- Si(100)-(2×1) with coadsorbed OH and H (one pair per dimer, all OH along one edge of the dimer row), band of the antisymmetric C-H stretch of CH2 bonded to C and N (the lower in wavenumber of 2 such; one mode per cell) at the reacting site after the step O-H* + Hf(NEtMe)4 → O-Hf(NEtMe)3* + HNEtMe, cell area 1.2 nm²: DFT-PBEsol (remark: the product may have lower forms) vibrational frequency in the harmonic approximation 2867 1/cm